Computed values

formula  system  theory  remark  shift in carbon 1s binding energy from that of carbon bonded to 3 H and one C in gaseous dimethylaluminium isopropoxide [eV]
α-cristobalite SiO2(101) with 4.9 single silanols per nm²  C atom (bonded to 3 H and C; one of 2 alike) of intact adsorbed AlMe2(OiPr), coverage 0.61 per nm²  HSE06 ΔSCF on r²SCAN+rVV10 geometries  not checked against measurements  -0.24